CsAuTe (space group #51), -2.4% biaxial strain in the (001) plane; GGA-PBEsol; lowest q = 0 optical phonon frequency ν_opt (minus sign if imaginary): 37.33 cm⁻¹
TaH2 (space group #225); CHGNet 0.3.0 (machine-learned potential); lowest q = 0 optical phonon frequency ν_opt (minus sign if imaginary): 943.3 cm⁻¹
WTiO4 (space group Cmmm); GGA-PBE; lowest q = 0 optical phonon frequency ν_opt (minus sign if imaginary): 138.3 cm⁻¹
MoGe3 (space group #223); PET-OMat-S (machine-learned potential); lowest q = 0 optical phonon frequency ν_opt (minus sign if imaginary): 82.98 cm⁻¹
WS2 (space group #194), +3.6% biaxial strain in the (0001) plane; GFN1-xTB (tight binding); lowest q = 0 optical phonon frequency ν_opt (minus sign if imaginary): 22.09 cm⁻¹
TaGe2 (space group #139); PET-OMAD-S (machine-learned potential); lowest q = 0 optical phonon frequency ν_opt (minus sign if imaginary): 152.6 cm⁻¹
Sr2VSbO6 (space group #123); PET-OMat-S (machine-learned potential); lowest q = 0 optical phonon frequency ν_opt (minus sign if imaginary): -131.8 cm⁻¹
YScInN3 (space group #107), -2% biaxial strain in the (100) plane; PET-OMAD-S (machine-learned potential); lowest q = 0 optical phonon frequency ν_opt (minus sign if imaginary): 111.2 cm⁻¹
CuPt-ordered Ga2PAs (space group R3m); GFN1-xTB (tight binding); lowest q = 0 optical phonon frequency ν_opt (minus sign if imaginary): 58.84 cm⁻¹
Hf2VC3 (space group #139); PET-OMat-S (machine-learned potential); lowest q = 0 optical phonon frequency ν_opt (minus sign if imaginary): 134.4 cm⁻¹
alpha-quartz SiO2 (space group P3221), +2% biaxial strain in the (0001) plane, other dimensions held; GGA-PBEsol; lowest q = 0 optical phonon frequency ν_opt (minus sign if imaginary): 107.3 cm⁻¹
Bi3Te2O (space group #164); PBE+D3(BJ); lowest q = 0 optical phonon frequency ν_opt (minus sign if imaginary): 19.55 cm⁻¹